First-principles data

| crystal | system | functional | remark | result |
|---|---|---|---|---|
| hydrogen interstitial defect in amorphous In-Ga-Zn oxide of metal composition In:Ga:Zn = 5:1:3 | 168-atom supercell, sample 4 | DD-PBE0 + transition-state theory with r2SCAN prefactors | a learned potential made the glass; the activation energy is too high, to judge by measurements | activation energy of the defect diffusion coefficient, charge +1, 100–400 °C 1.02 eV; Arrhenius pre-exponential of the diffusivity as log10(D_0 in cm²/s), q = +1, T = 100–400 °C -3.2 |
| hydrogen interstitial defect in amorphous In-Ga-Sn oxide of metal composition In:Ga:Sn = 4:1:1 | 155-atom supercell, sample 3 | HSE06 (relaxed in HSE06) + transition-state theory with r2SCAN prefactors | a learned potential made the glass; the activation energy is too high, to judge by measurements on In-Ga-Zn oxides; the highest saddle's energy is only estimated | activation energy of the defect diffusion coefficient, charge +1, 100–400 °C 1.31 eV; Arrhenius pre-exponential of the diffusivity as log10(D_0 in cm²/s), q = +1, T = 100–400 °C -1.2 |
| interstitial H in amorphous In-Mg oxide (In:Mg = 5:1) | 145-atom sample no. 3 | HSE06 (relaxed in HSE06) + transition-state theory with r2SCAN prefactors | a learned potential made the glass; the activation energy is too high, to judge by measurements on In-Ga-Zn oxides | activation energy of the defect diffusion coefficient, charge +1, 100–400 °C 1.27 eV; Arrhenius pre-exponential of the diffusivity as log10(D_0 in cm²/s), q = +1, T = 100–400 °C -1.2 |
| hydrogen interstitial defect in a-In-Si-O, In/Si = 5/1 | 155-atom supercell, sample 1 | r2SCAN + transition-state theory | a learned potential made the glass; the activation energy is too high, to judge by measurements on In-Ga-Zn oxides | activation energy of the defect diffusion coefficient, charge +1, 100–400 °C 1.18 eV; Arrhenius pre-exponential of the diffusivity as log10(D_0 in cm²/s), q = +1, T = 100–400 °C -1.9 |
| hydrogen interstitial defect in amorphous In-Sn-Zn oxide of metal composition In:Sn:Zn = 1:1:1 | mean of the samples | HSE06 + transition-state theory with r2SCAN prefactors | a learned potential made the glass; the activation energy is too high, to judge by measurements on In-Ga-Zn oxides | activation energy of the defect diffusion coefficient, charge +1, 100–400 °C 1.30 eV |
| interstitial hydrogen in amorphous In2O3 | 180-atom supercell, sample 7 | HSE06 (relaxed in HSE06) + transition-state theory with r2SCAN prefactors | a learned potential made the glass; the activation energy is too high, to judge by measurements | activation energy of the defect diffusion coefficient, charge +1, 100–400 °C 1.09 eV; Arrhenius pre-exponential of the diffusivity as log10(D_0 in cm²/s), q = +1, T = 100–400 °C -2.4 |
| vacant O site in amorphous In–Ga–Zn oxide (In:Ga:Zn = 1:1:2) | 162-atom supercell, sample 4 | HSE06 + transition-state theory with r2SCAN prefactors | a learned potential made the glass; not checked against measurements; corrected for the glass's own relaxation | activation energy of the defect diffusion coefficient, charge +2, 100–400 °C 1.16 eV; Arrhenius pre-exponential of the diffusivity as log10(D_0 in cm²/s), q = +2, T = 100–400 °C -2.1 |
| interstitial H in amorphous In-Ti oxide (In:Ti = 5:1) | 155-atom sample no. 3 | HSE06 + transition-state theory with r2SCAN prefactors | a learned potential made the glass; the activation energy is too high, to judge by measurements on In-Ga-Zn oxides | activation energy of the defect diffusion coefficient, charge +1, 100–400 °C 1.28 eV; Arrhenius pre-exponential of the diffusivity as log10(D_0 in cm²/s), q = +1, T = 100–400 °C -1.9 |
| interstitial H in amorphous In-Ga-Zn oxide (In:Ga:Zn = 10:1:1) | 177-atom sample no. 2 | DD-PBE0 + transition-state theory with r2SCAN prefactors | a learned potential made the glass; the activation energy is too high, to judge by measurements | activation energy of the defect diffusion coefficient, charge +1, 100–400 °C 1.36 eV; Arrhenius pre-exponential of the diffusivity as log10(D_0 in cm²/s), q = +1, T = 100–400 °C -1.2 |